DFT results

* SiOCH, modeled as methylated amorphous SiO2 with 2.8 Si-CH3 and 1.4 OH per nm², inhibitor layer of pivalic acid (bound by tBuCOOH + OH* → C5H9O2* + H2O), 1.45 nm² cell: rev-vdW-DF2//r2SCAN+rVV10 (remark: r2SCAN+rVV10 missed its lab check on layers' densities and losses; another form might fill its gaps; one patch of a glass that a learned potential made; the slab may have a lower form; this layer may not form) saturation density of molecules, until sites are exhausted or further molecules bind over 0.6 eV more weakly than the first 0.7 molecules per nm²
* bare copper(111), inhibitor layer of trimethoxy(propyl)silane (bound by Si(nPr)(OMe)3 → SiC6H15O3* + ½ H2), 1.48 nm² cell: optB88-vdW//r2SCAN+rVV10 (remark: r2SCAN+rVV10 missed its lab check on layers' densities and losses; the full layer is bonded otherwise than a lone molecule; the full layer is unfavourable at 200 °C and 100 Pa; this layer may not form) saturation density of molecules, until sites are exhausted or further molecules bind over 0.5 eV more weakly than the first 2.0 molecules per nm²
* amorphous Al2O3 with 7.2 OH per 100 Å² of surface, inhibitor layer of pinacolborane (bound by HBpin + H* → BC6H12O2* + H2), 1.11 nm² cell: rev-vdW-DF2//r2SCAN+rVV10 (remark: r2SCAN+rVV10 missed its lab check on layers' densities and losses; one patch of a glass that a learned potential made; the slab has a lower form) saturation density of molecules, until sites are exhausted or further molecules bind over 0.6 eV more weakly than the first 2.7 molecules per nm²
* bare tungsten(110), inhibitor layer of trimethoxy(phenyl)silane (bound by SiPh(OMe)3 → SiC9H13O3* + ½ H2), 1.48 nm² cell: rev-vdW-DF2//r2SCAN+rVV10 (remark: r2SCAN+rVV10 missed its lab check on layers' densities and losses; a molecule has in effect broken) saturation density of molecules, until sites are exhausted or further molecules bind over 2.0 eV more weakly than the first 1.3 molecules per nm²
* amorphous Si3N4 with 4.3 NH2 and 4.3 NH per nm², inhibitor layer of benzoic acid (bound by PhCOOH + NH2* → C7H5O2* + NH3), 1.16 nm² cell: HSE06-D3(BJ)//r2SCAN+rVV10 (remark: r2SCAN+rVV10 missed its lab check on layers' densities and losses; one patch of a glass that a learned potential made; the slab has a lower form) saturation density of molecules, until sites are exhausted or further molecules bind over 0.6 eV more weakly than the first 4.3 molecules per nm²
* bare ruthenium(0001), inhibitor layer of HCOOH (bound by HCOOH → CHO2* + ½ H2), 1.57 nm² cell: rev-vdW-DF2//r2SCAN+rVV10 (remark: r2SCAN+rVV10 missed its lab check on layers' densities and losses) saturation density of molecules, until sites are exhausted or further molecules bind over 1.2 eV more weakly than the first 7.6 molecules per nm²
* amorphous HfO2 with 6.7 F per nm², inhibitor layer of aniline (bound by aniline → aniline*), 1.19 nm² cell: rev-vdW-DF2//r2SCAN+rVV10 (remark: r2SCAN+rVV10 missed its lab check on layers' densities and losses; one patch of a glass that a learned potential made; the slab has a lower form) saturation density of molecules, until sites are exhausted or further molecules bind over 0.5 eV more weakly than the first 3.3 molecules per nm²
* bare molybdenum(110), inhibitor layer of hexafluoroacetylacetone (enol) (bound by Hhfac → C5HO2F6* + ½ H2), 1.54 nm² cell: r2SCAN+rVV10 (remark: this method missed its lab check on layers' densities and losses) saturation density of molecules, until sites are exhausted or further molecules bind over 2.0 eV more weakly than the first 2.6 molecules per nm²